DFT results

## tetragonal Y5Al3 [No. 140]
r²SCAN results
real permittivity ε′ at 633 nm: -2.8
imaginary part of the relative permittivity at 633 nm: 17

## Li3UTe4 [P2/c]
r²SCAN+rVV10 results
unsigned on-site spin magnetic moment (U, w/ SOC): 1.53 Bohr magnetons

## monoclinic MoCoNi4 [No. 12]
r²SCAN results
DOS at EF: 0.65 per eV per atom

## trigonal RbSbTeO6 [No. 149]
r²SCAN results
dE_g/dP: 61.7 meV/GPa
calculated volume deformation potential of the band gap aV: -2.60 eV
calculated volume deformation potential of the minimum direct band gap: -2.54 eV
bulk modulus −V(∂P/∂V): 42.1 GPa